Simulation summary

Co1 Mn1 Ni6 Pt6 (Cm) by DFT (PBEsol) => average Mn-site bond length (12 nearest neighbors) 2.602 Å
Co2 Mn8 Pd1 Pt1 (C2/m) by DFT (PBEsol) (remark: doubtful) => average Mn-site bond length (12 nearest neighbors) 2.539 Å
Fe2PdMn6 (C2/m) by DFT (PBEsol) (remark: not the ground state; doubtful) => average Mn-site bond length (12 nearest neighbors) 2.486 Å
Co2 Mn4 Pd3 (C2/m) by DFT (PBEsol) => average Mn-site bond length (12 nearest neighbors) 2.638 Å
Ag1 Mn3 Ni1 (Cm) by DFT (PBEsol) => average Mn-site bond length (12 nearest neighbors) 2.708 Å
Fe4 Mn1 Pt3 (C2/m) by DFT (PBEsol) => average Mn-site bond length (12 nearest neighbors) 2.633 Å